Computed values

- (010)-oriented Mg5Pd6Bi surface in Cmmm: r2SCAN (remark: on the MgPd side of (010), S next to Mg and Pd, H to Pd) dissociation barrier of adsorbed H2S (r2SCAN) 0.09 eV, adsorption energy ΔE_ads of H2S dissociated into neighboring fragments, calculated with r2SCAN -1.47 eV, energy of the H2S dissociation transition state with the r2SCAN functional -0.256 eV
- ScInF6 in R-3: r2SCAN shear modulus 23 GPa, Young's modulus 43 GPa
- α-ZnAl2S4: r2SCAN theoretical density 3.27 g/cc, E_compound − E_competing phases -27 meV atom⁻¹, atomization energy per atom 4.12 eV per atom [lab value: density 3.3 g/cm³ (spinel, experimental density)]
- (201)-oriented Ta2NbB2 surface in P4/mbm, slab: large: r2SCAN fluorine adsorption energy calculated with the r²SCAN functional -2.374 eV
- cation-ordered rock-salt Li3NbO4, neutral O vacancy defect: r2SCAN change in net spin moment caused by a single vacancy 0.00 μ_B
- Lu2Ge2O7 in C2/m: r2SCAN total magnetic moment per atom 0.00 μ_B/atom
- (111)-oriented La3TiO surface in Pm-3m: r2SCAN+rVV10 work function φ 3.22 eV
- Dy2Cd7 in P-3m1: r2SCAN theoretical density 9.09 g/cc, E_compound − E_competing phases 51 meV atom⁻¹, DOS at the Fermi level 0.37 per eV per atom
- (010)-oriented BaGd2NiO5 surface in Immm: r2SCAN+U+rVV10 VBM depth below vacuum 5.53 eV
- SmCrTeO6 in P-31c: r2SCAN+U elongation of the equilibrium crystal habit 1, Wulff shape flatness 1.15, area fraction of the dominant facet family in the Wulff shape 38 %, ⟨γ⟩_Wulff 1.32 J/m^2, 5 nm particle formation energy -2.260 eV per atom, Wulff crystal sphericity 0.96
- (01-18)-oriented Mn3Pd5Sn2 surface in R-3m: r2SCAN surface energy σ 1.32 J/m^2
- (0001)-oriented ZnSnBiSb surface in R3m: RPBE (remark: relaxed again to a volume 10% larger than its try's) CO adsorption energy using the revised PBE functional of Hammer, Hansen and Nørskov -0.01 eV, COOH adsorption energy using the revised PBE functional of Hammer, Hansen and Nørskov 0.33 eV, ΔE_CO* − ΔE_COOH* calculated with RPBE -0.34 eV